r2SCAN+U predicts that orthoferrite SmFeO3 [Pnma] has a valence-band separation Ev1 − Ev2 within the VBM spin channel of 0.00 eV.
r2SCAN meta-GGA gives HfTiSi2As2 [P4mm] a band center ε_4s − EF of occupied As states of -10.75 eV, an occupation n_4p per As atom of 3.5 and a band center ε_4p − EF of occupied As states of -2.87 eV.
r2SCAN+U predicts that W2O5 [P2/m] (remark: metallic, and in good metals electrons carry most of the heat) has a Pugh's ductility index (B/G) of 2.65, a longitudinal elastic wave velocity (vl) of 6.37 km s⁻¹, a vt of 3.19 km s⁻¹, a mean sound velocity vm of 3.58 km s⁻¹, a Debye temperature of 448 K and a minimum lattice thermal conductivity of 1.3 W m-1 K-1.
r2SCAN meta-GGA gives Zr(SeO4)2 [Pnma] a Vzz(Zr) of 4.26 ×10²¹ V/m², an asymmetry parameter of the electric field gradient at Zr of 0.96, a magnitude of e²qQ/h at the Zr site of 18.1 MHz and a highest nuclear quadrupole resonance frequency of zirconium of 4.82 MHz.
r2SCAN meta-GGA predicts that Bi2MoO6 (bismuth molybdenum oxide) [Pbca, No. 61] has a ⟨V_Bader⟩(Bi) of 18.0 Å³, a ⟨V_Bader⟩(Mo) of 8.5 Å³ and a ⟨V_Bader⟩(O) of 12.7 Å³.
r2SCAN+rVV10 predicts that C7H4CdN4O3 [P21/c, No. 14] has a Vzz(Cd) of 13.5 ×10²¹ V/m² and an asymmetry parameter of the electric field gradient at Cd of 0.70.
r2SCAN meta-GGA predicts that intermetallic Ti2Co4Al3 [P-3m1, No. 164] has a mean Bader effective charge QB of Ti of 1.33 e, a mean Bader effective charge QB of Co of -1.57 e and a mean Bader effective charge QB of Al of 1.21 e.
r2SCAN meta-GGA predicts that Rh2AgB (rhodium silver boride) [R-3m, No. 166] has a mean Bader effective charge QB of Rh of -0.15 e, a mean Bader effective charge QB of Ag of 0.04 e and a mean Bader effective charge QB of B of 0.26 e.